First-principles data

## 4H-SiC channel with an a-Si$_{0.5}$Y$_{0.5}$O$_{1.5}$N$_{0.17}$ dielectric
DFT (r2SCAN) results
remark: a learned potential made the glass
insulator density: 3.87 g/cm³
insulator's optical permittivity: 3.18

## amorphous Zr0.6La0.4O1.8 on 4H-SiC
DFT (r2SCAN) results
remark: a learned potential made the glass
insulator density: 5.69 g/cm³
insulator's optical permittivity: 4.39